First-principles data

With r2SCAN, we obtain for the metal atom (of those within 4 Å) whose 1s level changes most at an O vacancy (charge +2) in amorphous InGaZnO4 of low density (5.53 g/cm³) (remark: such values missed their lab check; a learned potential made the glass; some sites include a lasting rearrangement of the glass) a largest absolute ⁷¹Ga NQCC (C_Q) across 10 sites where that atom is Ga of 64.4 MHz and a 1σ variability of the ⁷¹Ga QCC magnitude (C_Q) among 10 Ga sites of 18.1 MHz.
Calculations on atomic O adsorbed on hydroxylated α-Al2O3(0001), with 15.3 bridging OH per nm² (coverage 0.73 per nm²) with r2SCAN+rVV10 yield a total Bader charge summed over the adsorbate atoms, net of nuclear charge of -0.57 e, an adsorbate-induced shift of the vacuum level of 0.53 eV and an absolute Hirshfeld spin moment of the adsorbate of 0.00 μ_B.
Calculations on the gas-phase reaction Ni(nacnac)2 → Ni(nacnac) + nacnac (nacnac: N,N'-dimethyl-2,4-pentanediiminato) with ωB97M-V//PBE0-D3(BJ) (remark: not checked against measurements) yield a DH_298 (bond dissociation enthalpy) of 358.1 kJ/mol, a reaction Gibbs energy, ΔrG, at T = 298 K and p = 1 bar of 296 kJ/mol, a reaction Gibbs energy, ΔrG, at T = 500 K and p = 1 bar of 252 kJ/mol and a reaction Gibbs energy, ΔrG, at T = 700 K and p = 1 bar of 208 kJ/mol.
Calculations on a vacuum-separated HfO2 (111) slab containing 5 cation planes and constructed from the non-centrosymmetric orthorhombic structure (space group Pca2_1) (polar axis c, in-plane lattice relaxed, with areas as cut, bare) with r2SCAN+rVV10 (remark: not checked against measurements) yield a polar displacement in the middle of the film as a fraction of the bulk value, along the bulk displacement direction of 77 %, a modulus of the in-plane polar displacement uIP (cations relative to anions, slab centre) of 0.222 Å and a u_cation − u_anion at the slab center, projected on the normal pointing to the positive face of 0.068 Å.